First-principles data

hybrid DFT (HSE06) predicts that vanadium replacing tin in rutile SnO2 (charge 0, spin 1/2, about D2h symmetry, nucleus: Sn with 6 O at 2.06 to 2.08 Å, 3.7 Å from the atom with the most spin, mean of 4 alike) (remark: the isotropic part lacks core polarization) has a ¹¹⁹Sn isotropic hyperfine parameter of -80.3 MHz and an A_dip(¹¹⁹Sn) (A∥ = A_iso + 2A_dip) of -2.98 MHz.